{"formula": "clean (111) surface of copper", "case": "surface Cu atom (bonded to H and 9 Cu, and to Si of the adsorbate; level with the adsorbate-free surface's top heavy atom; one of 2 alike) beside intact adsorbed SiH2(NEt2)2, at a coverage of 0.67/nm²", "xc": "RPBE ΔSCF on r2SCAN+rVV10 geometries", "remark": "its lab check passed, but had no case like this", "Cu 2p3/2 BE (vs. EF, one-point calibration to experiment) [eV]": 933.27, "Cu 2p3/2 binding energy shift relative to the substrate peak [eV]": 0.46}